## amorphous Al$_{2}$O$_{3}$ film on amorphous InGaZnO$_{4}$, added N atom (bonded to 1 Ga at 1.87 Å, 1 Al at 1.98 Å and 2 In at 2.09 to 2.20 Å; 0.6 Å into the amorphous InGaZnO4 from the interface) at an O vacancy with 2 N in place of 2 O beside it (charge +2; 0.8 Å into the amorphous InGaZnO4 from the interface) in a stack
PBEsol ΔSCF on HSE06 geometries results
remark: atoms' shifts narrowly missed their lab check; one small model of the interface; includes a wider rearrangement of the stack
N 1s peak position (binding energy, amorphous InGaZnO$_{4}$ VBM at zero, calibrated to one experimental peak): 394.95 eV

## interstitial oxygen close to the interface of SiO$_{2}$ with the (11-20) face of 4H-SiC, host a-SiO$_{2}$, depth from interface 1: 0.8 Å, bonded neighbors: 2 Si at q = +1, 2 Si at q = -2
TASK results
remark: one site in one model; its rebonding leaves an atom further out short of a bond; the defect moves or rebonds away from this site; not converged with the cell's size; its depth differs with its charge; the same calculation in HSE06 missed its lab check
effective correlation energy U (negative for negative-U behavior), charge state -1: 1.38 eV

## Al(C2H5)2(MeCp) adsorbed on Al-terminated D023-ZrAl3(110)
optB88-vdW//rev-vdW-DF2 results
remark: the same calculation in rev-vdW-DF2 missed its lab check on binding energies; some starts fell apart, so it may be short-lived
ΔG$_{ads}$ (harmonic approximation, 200 °C, 10 Pa): 0.11 eV
ΔG$_{ads}$ (harmonic approximation, 300 °C, 10 Pa): 0.40 eV
ΔG$_{ads}$ (harmonic approximation, 400 °C, 10 Pa): 0.68 eV

## gaseous IrCp(vtms)(CO), name: carbonyl(cyclopentadienyl)(vinyltrimethylsilane)iridium
G0W0@ωB97X-D3(BJ)//ωB97X-D3(BJ) results
remark: not checked against measurements
ionization energy of occupied level 1, counted from the highest, degenerate levels grouped: 7.5 eV
ionization energy of occupied level 2, counted from the highest, degenerate levels grouped: 8.0 eV
ionization energy of occupied level 3, counted from the highest, degenerate levels grouped: 8.8 eV
ionization energy of occupied level 4, counted from the highest, degenerate levels grouped: 9.4 eV
ionization energy of occupied level 5, counted from the highest, degenerate levels grouped: 9.4 eV
ionization energy of occupied level 6, counted from the highest, degenerate levels grouped: 10.6 eV